Simulation summary

Q: What does PBEsol give for La3Y2C (P63/mmc, hexagonal)?
A: The density is 5.98 g/cm3 and the electronic density of states at the Fermi level N(E_F) is 0.97 per eV per atom.

Task: estimate the PBEsol result for Zr3Si2 (P4/mbm, tetragonal).
Answer: density 6.02 g/cm3 and electronic density of states at the Fermi level N(E_F) 0.81 per eV per atom
In the lab, Zr3Si2 (P4/mbm) shows a density of 5.9 g/cm³ (tetragonal, theoretical density).

Task: estimate the r2SCAN result for Bi2GeO5 (Cmc21, orthorhombic).
Answer: density 8.08 g/cm3, E_hull (compound itself excluded from the hull) 8 meV/atom and cohesion energy 4.36 eV atom⁻¹

Q: What does r2SCAN give for ordered Mg0.5Cd0.5F2 (Cmc21, orthorhombic)?
A: The density is 4.82 g/cm3, the E_hull (compound itself excluded from the hull) is 79 meV/atom and the cohesion energy is 4.14 eV atom⁻¹.

Task: estimate the PBEsol result for WMo4Te4Se6 (Cm).
Answer: density 7.72 g/cm3

Task: estimate the r2SCAN+U result for CaCo2O4 (P2/m).
Answer: density 4.96 g/cm3 and E_hull (compound itself excluded from the hull) 76 meV/atom

Task: estimate the r2SCAN result for Ba3Ge5 (Cmcm, orthorhombic).
Answer: density 5.51 g/cm3, E_hull (compound itself excluded from the hull) 13 meV/atom, cohesion energy 3.83 eV atom⁻¹ and electronic density of states at the Fermi level N(E_F) 0.44 per eV per atom

Q: What does optB86b-vdW give for In2Al2BiAs3 (P3m1, trigonal)?
A: The density is 5.34 g/cm3, the E_hull (compound itself excluded from the hull) is 122 meV/atom and the electronic density of states at the Fermi level N(E_F) is 0.18 per eV per atom.

Q: What does PBEsol give for CoP2 (P21/c)?
A: The density is 5.29 g/cm3.
In experiments on it, the density is 5.08 g/cm³ (monoclinic, 300 K).

Task: estimate the r2SCAN+rVV10 result for Na3OBr antiperovskite.
Answer: density 2.98 g/cm3, E_hull (compound itself excluded from the hull) -7 meV/atom and cohesion energy 3.12 eV atom⁻¹

Q: What does optB86b-vdW give for K2CaI2F2 (I4/mmm, tetragonal)?
A: The density is 3.58 g/cm3.

Q: What does r2SCAN give for BiVS2 (P63/mmc, hexagonal)?
A: The density is 6.43 g/cm3, the cohesion energy is 4.01 eV atom⁻¹ and the electronic density of states at the Fermi level N(E_F) is 0.162 per eV per atom.